Simulation summary

MS0 run on BaSrHfPtO6 (Cm, #8) finished: energy of mixing from Sr2HfPtO6 and Ba2HfPtO6 in the C2/m structure = 9.965 meV/atom